Computed values

crystal  system  theory  remark  result
amorphous indium zinc oxide with an atomic In:Zn ratio of 1:1  O atom (bonded to 2 In and 2 Zn; 3.14 Å from the defect) at an O vacancy holding two H (charge 0; as two H on metals; the missing O was bonded to 3 In; nearest metals In at 1.9 Å, In at 2.3 Å, In at 2.4 Å, Zn at 3.2 Å and Zn at 3.3 Å)  DFT (r2SCAN)  such values missed their lab check; a learned potential made the glass; includes a lasting rearrangement of the glass  oxygen-17 quadrupolar coupling C_Q 1.54 MHz; asymmetry ηQ of the quadrupole coupling tensor 0.74
amorphous indium gallium zinc oxide with an atomic ratio of In:Ga:Zn = 3:2:1  In atom (bonded to 5 O at 2.00 to 2.24 Å), no defects, quench #6  DFT (r2SCAN)  such values missed their lab check, which had only other elements; a learned potential made the glass  ¹¹⁵In quadrupolar coupling constant C_Q -348 MHz; asymmetry ηQ of the quadrupole coupling tensor 0.52